Simulation summary

self-supporting (110)-cut sheet of orthorhombic HfO₂ (polar space group Pmn2_1, No. 31) made up of 5 layers of cations, indexed on a 3.4 × 5.1 × 3.8 Å cell, at +3% biaxial strain, bare | PBEsol on r²SCAN+rVV10 geometries (remark: not checked against measurements) | surface energy γ (mean of both faces, relative to the equally strained crystal): 1.4 J m⁻² | ΔE vs. unstrained bulk m-phase (P21/c): 615.7 meV per cation | energy of the equally strained parent crystal relative to the unstrained bulk monoclinic (P21/c) phase: 177.3 meV per cation | absolute difference in E_vac between the top and bottom surfaces: 0.01 eV
free-standing (111) slab of monoclinic (P21/c) ZrO₂ with 8 cation layers, in-plane lattice relaxed, with areas as cut, bare | PBEsol on r²SCAN+rVV10 geometries (remark: not checked against measurements) | surface energy γ (mean of both faces): 1.2 J m⁻² | E_rel (reference: bulk monoclinic P21/c): 238.0 meV per cation | absolute difference in E_vac between the top and bottom surfaces: 0.00 eV
free-standing (1̄01) slab of monoclinic (P21/c) Hf₀.₅Zr₀.₅O₂ with 8 cation layers, Hf and Zr in alternate planes, with 3 × (O added as a peroxide) on each face per 35 Å² cell | one-shot HSE06 on r²SCAN+rVV10 orbitals and geometries (remark: not checked against measurements) | surface energy γ (mean of both faces, relative to the crystal and free O2 at 0 K): 2.2 J m⁻² | total energy referenced to the bulk monoclinic (P21/c) crystal and isolated O₂ molecules at T = 0 K: 614.9 meV per cation | peroxide formation energy per added O, referenced to the clean slab and O₂ (negative = exothermic): 0.609 eV | IP − IP_bare (each from the bulk valence band edge and averaged over both faces): 1.76 eV